DFT results

1. clean (0001) facet of Ru, reaction [C6H8]H* + RuO4 → [C6H8]ORuO2(OH)* at a full inhibitor layer of 1-hexyne (bound by BuCCH → C6H9* + ½ H2; 6.3 per nm²), 1.57 nm² cell, gas at 10 Pa: transition-state theory on r2SCAN+rVV10 (remark: not checked against measurements; an unconfirmed saddle; the adsorbed precursor is ionized, so this holds only at about one per cell; with estimated vibrations) Arrhenius activation energy of the reaction from the adsorbed state (250 °C) 1.19 eV, log10 of the prefactor of the reaction from the adsorbed state in s⁻¹ (250 °C) 10.9, log10 of the rate constant of the reaction from the adsorbed state in s⁻¹ (250 °C) -0.6
2. bare (100) face of TiN, reaction Ru(tmm)(CO)3 → Ru(tmm)(CO)2* + CO* (Ru(tmm)(CO)3 = tricarbonyl(trimethylenemethane)ruthenium) at a full inhibitor layer of pentanenitrile (bound by BuCN → C5H8N* + ½ H2; 2.8 per nm²), 1.78 nm² cell, gas at 10 Pa: transition-state theory on rev-vdW-DF2//r2SCAN+rVV10 (remark: not checked against measurements; from a constrained structure, not a true saddle; its electronic state is in doubt; with estimated vibrations) Arrhenius activation energy of the reaction from the adsorbed state (250 °C) 1.50 eV, log10 of the rate constant of the reaction from the adsorbed state in s⁻¹ (250 °C) -1.4, log10 of the forward rate per site in s⁻¹, ignoring the reverse reaction (250 °C) -9.9
3. clean (110) facet of W, reaction [C3H2N2]H* + Hf(NMe2)4 → [C3H2N2]Hf(NMe2)3* + HNMe2 (Hf(NMe2)4 = tetrakis(dimethylamido)hafnium) at a full inhibitor layer of imidazole (bound by imidazole → C3H3N2* + ½ H2; 6.1 per nm²), less one molecule per cell,, 1.48 nm² cell, gas at 10 Pa: transition-state theory on r2SCAN+rVV10 (remark: not checked against measurements; with estimated vibrations) Arrhenius activation energy of the reaction from the adsorbed state (250 °C) 1.16 eV, log10 of the prefactor of the reaction from the adsorbed state in s⁻¹ (250 °C) 8.5, log10 of the rate constant of the reaction from the adsorbed state in s⁻¹ (250 °C) -2.6, log10 of the reverse rate constant in s⁻¹ (250 °C) 8.6, log10 of the reaction probability per collision (250 °C) -11.2
4. amorphous HfO2 surface bearing 6.7 OH groups per nm², reaction O-H* + SiH3(nBu) → O-SiH2(nBu)* + H2 (SiH3(nBu) = butylsilane), 1.19 nm² cell, gas at 10 Pa: transition-state theory on ωB97M-V//r2SCAN+rVV10 (remark: r2SCAN+rVV10 missed its lab check on sticking probabilities; a lower path may exist; one patch of a glass that a learned potential made) Arrhenius activation energy of the reaction from the adsorbed state (250 °C) 1.38 eV, log10 of the rate constant of the reaction from the adsorbed state in s⁻¹ (250 °C) -2.4, log10 of the reverse rate constant in s⁻¹ (250 °C) -8.7, log10 of the reaction probability per collision (250 °C) -11.7
5. Si-H-terminated α-cristobalite SiO2(101) (4.9 groups/nm²), reaction Si-H* + HfCp(NMe2)3 → Si-NMe2* + HfH(C5H5)(NMe2)2 (HfCp(NMe2)3 = (cyclopentadienyl)tris(dimethylamido)hafnium), 1.63 nm² cell, gas at 10 Pa: transition-state theory on HSE06-D3(BJ)//r2SCAN+rVV10 (remark: r2SCAN+rVV10 missed its lab check on sticking probabilities) Arrhenius activation energy of the reaction from the adsorbed state (250 °C) 0.70 eV, log10 of the rate constant of the reaction from the adsorbed state in s⁻¹ (250 °C) 3.8, log10 of the reverse rate constant in s⁻¹ (250 °C) 11.1, log10 of the reaction probability per collision (250 °C) -8.9
6. bare Cu(111), reaction Ru(dmpd)2 → C14H21Ru* + H* (by C-H scission; Ru(dmpd)2 = bis(2,4-dimethylpentadienyl)ruthenium) at a full inhibitor layer of butanethiol (bound by BuSH → C4H9S* + ½ H2; 6.1 per nm²), less one molecule per cell,, 1.48 nm² cell, gas at 10 Pa: transition-state theory on rev-vdW-DF2//r2SCAN+rVV10 (remark: not checked against measurements; a higher saddle may lie on the way; a surface atom is drawn up, over an unknown barrier; an unconfirmed saddle; with estimated vibrations) Arrhenius activation energy of the reaction from the adsorbed state (250 °C) 3.61 eV, log10 of the rate constant of the reaction from the adsorbed state in s⁻¹ (250 °C) -20.4, log10 of the reaction probability per collision (250 °C) -35.4